According to DFT-LDA, LaCoAl$_6$ (P4/mmm) has an E$_{form}$ of -0.40 eV/atom.

At the r2SCAN meta-GGA level, ordered Hg$_{0.5}$Zn$_{0.5}$Te (P$\bar{4}$m2) (+3% equibiaxial strain in (001)) shows a direction-averaged lattice contribution to the thermal conductivity at 300 K of 1.826 W/(m·K), a lattice thermal conductivity perpendicular to the c axis at 300 K of 2.104 W/(m·K), a κ$_L$,c(300 K) of 1.269 W/(m·K) and an isotropic average of the lattice thermal conductivity tensor at 300 K in the absence of isotopic disorder of 1.839 W/(m·K).

According to DFT (PBEsol), CsNaSeF6 (P312) has a Debye temperature (elastic) of 189.8 K.

At the r2SCAN meta-GGA level, ordered Ga$_{0.5}$Al$_{0.5}$P (P$\bar{4}$m2) shows a V/N of 20.4 A^3/atom.

At the HSE06 hybrid DFT level, TaMoCN (Pmm2) shows a computed bandgap of 0.00 eV.

At the r2SCAN meta-GGA level, NiTe (R3m) shows a lowest ω$_{opt}$(Γ) (< 0 if imaginary) of 99.92 1/cm.

According to BEEF-vdW, CaZrB4 (P6/mmm) (remark: without LO-TO splitting) has a maximum zone-center phonon frequency (no LO-TO splitting) of 737 1/cm.

According to DFT (PBEsol), DyNi2O6 (P-31m) has a largest local magnetic moment (spin contribution) of 5.038 μ_B.

At the MACE-MPA-0 (machine-learned potential) level, La2Mn2O3Te2 (I4/mmm) (-1.6% biaxial strain in the (100) plane) (remark: without LO-TO splitting) shows a maximum zone-center phonon frequency (no LO-TO splitting) of 491 1/cm.

According to MS1, Cs$_2$PdS$_2$ (Immm) has a computed direct gap E$_g$,dir of 1.898 eV.

At the HSE06 hybrid DFT level, LaPbO$_2$Br (I4mm) (-1% equibiaxial strain in (001)) shows a computed bandgap of 4.04 eV.

At the rev-vdW-DF2 level, TlSiS$_3$ (P$\bar{3}$1m) (remark: doubtful: the gap is so narrow that the bands may be crossed or inverted) shows a computed bandgap of 0.10 eV.